First-principles data

## bismuth oxyselenide (Bi₂O₂Se) (No. 139), (101) face, 7.4 Å thick film
PBEsol+D3 results
remark: doubtful: it includes the strain energy of another functional's geometry
γ_surf: 0.9 J/m^2

## ordered W₀.₅Mo₀.₅STe (No. 8), 2D sheet, 1 ML
LDA results
remark: doubtful
electron affinity: 4.9 eV

## intermetallic CoNi (10-10) (No. 166), 4.2 Å thick film
PBEsol results
net magnetic moment μ: 1.3 μ_B/atom

## magnesium cobalt sulfide (MgCo₂S₄) (No. 227)
LDA results
remark: doubtful
hole effective mass mh* harmonically averaged over directions: 1.499 mₑ